{"formula": "cobalt at the Σ3 (111) coherent twin boundary with a [1-10] tilt axis in fcc iridium", "case": "substituted for Ir, areal solute concentration 5.21 atoms/nm²", "xc": "DFT-LDA", "Co dopant magnetic moment [μ_B]": 1.02}